Computed values

## H-covered W(110) at a coverage of 10.6 H atoms/nm², starting from the clean surface, 0.85 nm² slab cell
r2SCAN+rVV10 results
remark: from a provisional projection
mean ICOHP of the intact back bonds to W before the modification (surface W bonded to 2 H of the added atoms): -2.60 eV
mean ICOHP of the intact back bonds to W after the modification (surface W bonded to 2 H of the added atoms): -2.44 eV

## a-Si3N4 surface bearing 4.3 NH2 groups and 4.3 NH groups per nm², inhibitor layer of acetic acid (bound by AcOH + NH2* → C2H3O2* + NH3), in-plane cell area 1.16 nm²
rev-vdW-DF2//r2SCAN+rVV10 results
remark: r2SCAN+rVV10 missed its lab check on layers' densities and losses; one patch of a glass that a learned potential made; the slab has a lower form
reaction energy per added molecule (from 0 to 0.9 per nm²): -0.68 eV
reaction energy per added molecule (from 0.9 to 1.7 per nm²): -0.52 eV
reaction energy per added molecule (from 1.7 to 2.6 per nm²): -0.45 eV
reaction energy per added molecule (from 2.6 to 3.4 per nm²): -0.46 eV
reaction energy per added molecule (from 3.4 to 4.3 per nm²): -0.35 eV

## In-Ga-O in the amorphous phase (In:Ga at. ratio 1:2), Ga atom (neighbours O at 1.84, 1.93, 1.94, 1.97 and 1.99 Å; nearest metal Ga at 3.02 Å; 2.48 Å from the defect) at interstitial H (charge +1; as a hydroxyl; nearest metals Ga at 2.5 Å, Ga at 2.5 Å, Ga at 2.7 Å, Ga at 3.3 Å and Ga at 3.5 Å)
HSE06 ΔSCF on r2SCAN geometries results
remark: not checked against measurements; a learned potential made the glass; without the cell's charged background, about 0.2 eV higher per unit of positive charge
core-level Ga 2p binding-energy shift (relative to its element's mean in the defect-free film): 0.23 eV

## the reaction SiH2N(CH3)2* → N(CH3)2* + SiH2* on Sc/Si-terminated ScSi(010) (axes c < a < b)
harmonic transition-state theory on r2SCAN+rVV10//rev-vdW-DF2 results
remark: the same calculation in rev-vdW-DF2 missed its lab check on barriers; the program warned about an electronic state; no saddle, as the path falls straight to the products
log10 of the forward rate constant in s⁻¹ (200 °C): 10.8
log10 of the forward rate constant in s⁻¹ (300 °C): 11.2
log10 of the forward rate constant in s⁻¹ (400 °C): 11.4
log10 of the backward rate constant in s⁻¹ (300 °C, per site at unit coverages): 8.6

## (111) surface of copper with one adatom, reaction Cu(tfac)* + Htfac(g) → Cu(tfac)2* + 0.5 H2(g) (tfac = trifluoroacetylacetonate) at the added Cu atom (originally bonded to 3 Cu), 1.37 nm² slab cell
rev-vdW-DF2//r2SCAN+rVV10 results
remark: not checked against measurements; a state may be metastable; crowded by its periodic images
reaction energy of the ligand's uptake: -0.13 eV

## second transition state in the aqueous cleavage of the B-N bond of B(OH)2-NHBH2 (a cluster model of boron nitride) by HF, 3 further explicit waters, etchant at 1 mol/L, associative path; at this point: H transfer
ωB97M-V/SMD//B3LYP-D4 results
B-N Wiberg bond order (bond to the leaving group): 0.65
intrinsic atomic orbital charge on the central B: 0.93 e
intrinsic atomic orbital charge on the leaving N: -0.82 e

## Ir(211) surface with adsorbed 1,3-cyclohexadiene, 1.09 nm² cell, chd: 1,3-cyclohexadiene
RPBE//rev-vdW-DF2 results
remark: not checked against measurements; a forced packing, past saturation
mean adsorption energy per adsorbate (negative if bound) (3.7 per nm²): 0.18 eV

## aqueous reaction H3PO4 + Sn(OH)3(OSi(OH)3) → Si(OH)3(OP(O)(OH)2) + Sn(OH)4, 1 M undissociated species in pure water, implicit solvent only
PBE0-D3(BJ)/SMD//B3LYP-D4 results
remark: checked against only a few measurements
Gibbs energy of reaction at 25 °C: 1.2 kJ/mol

## baddeleyite-type hafnia, C at an interstitial site (C_{i}), charge +1, spin 1/2, about C1 symmetry, nucleus: Hf with 7 O at 2.07 to 2.22 Å and 1 C at 2.39 Å, 2.39 Å from the atom with the most spin
r2SCAN on HSE06 geometries results
remark: the isotropic part lacks core polarization
isotropic ¹⁷⁷Hf hyperfine coupling a: -26.0 MHz
axial ¹⁷⁷Hf hyperfine coupling b (A∥ = a + 2b): 3.64 MHz

## bare Pnma-NiSi(010) (shortest cell edge along b), surface Ni atom (bonded to 6 Si; 2.0 Å below the surface's top heavy atom; one of 4 alike)
RPBE ΔSCF on r2SCAN+rVV10 geometries results
remark: its lab check passed, but had no case like this; the thin slab distorts; the surface is metastable, as it has a lower form
core-level Ni 2p3/2 binding-energy shift (relative to the substrate's own line): -0.17 eV

## gaseous SiBr3
ωB97X-D3(BJ) results
dipole moment: 0.45 D

## initially bare Al(111), after adsorbing 4.8 Br per nm², reaction Br(g) → Br(surface), 0.83 nm² cell
r2SCAN+rVV10 results
remark: this method missed its lab check; a rebuilt layer, which a real surface needn't reach
mean reaction energy (from zero up to this coverage): -3.06 eV